First-principles data

1. Al₂CoFe [Pmma, orthorhombic], Ge on the Al site (next to 2 Co and 6 Fe), substitution level 1/16: vdW-DF2 (remark: doubtful: it includes the strain energy of another functional's geometry) substitution energy 1.2 eV
2. GaPdCaSr [C2, monoclinic], Ge on the Ga site, substitution level 1/7: DFT-PBEsol N(E) within ~0.4 eV of EF 0.631 states/eV per atom
3. Cd2ZnSe3 [P31m]: Stillinger-Weber (force field) average volume per atom 26 Å³/atom
4. Zr₂HfCa₃N₆ [C2/m, monoclinic], (100) slab, d_slab = 21.1 Å: vdW-DF3-opt2 conduction band minimum below the vacuum level 3.2 eV